Simulation summary

According to DD-RSH-CAM, a native fluorine interstitial (F_{i}) in tetragonal lithium hexafluorogermanate (Li2GeF6) (#136) has a charge-state transition level (+1/0) referenced to the VBM of 3.02 eV, a charge-state transition level (+1/0) under the CBM of 10.65 eV, a charge-state transition level (0/−1) referenced to the VBM of 6.65 eV and a charge-state transition level (0/−1) under the CBM of 7.03 eV. At the DD-RSH-CAM level, K on Si's site in alpha-Si3N4 (P31c) (site 6c at 0.08 0.51 0) shows a charge-state transition level (0/−1) referenced to the VBM of 2.05 eV, a charge-state transition level (0/−1) under the CBM of 5.24 eV, a charge-state transition level (−1/−2) referenced to the VBM of 4.09 eV, a charge-state transition level (−1/−2) under the CBM of 3.20 eV, a charge-state transition level (−2/−3) referenced to the VBM of 4.23 eV and a charge-state transition level (−2/−3) under the CBM of 3.07 eV. At the r²SCAN+rVV10 with HSE06 band edges level, antisite indium on the phosphorus sublattice (In_{P}) in monoclinic Ba3In2P4 (#15) (site (0.12, 0.33, 0.03), multiplicity 8, Wyckoff letter f) (remark: further charges may be stable) shows a charge-state transition level (0/−1) referenced to the VBM of 0.79 eV, a charge-state transition level (0/−1) under the CBM of 1.03 eV, a charge-state transition level (−1/−2) referenced to the VBM of 1.57 eV and a charge-state transition level (−1/−2) under the CBM of 0.25 eV. According to hybrid DFT (HSE06), nitrogen replacing tellurium (N_{Te}) in tetradymite-type Sb2Te2Se (#166) has a charge-state transition level (0/−1) referenced to the VBM of 0.00 eV and a charge-state transition level (0/−1) under the CBM of 0.35 eV.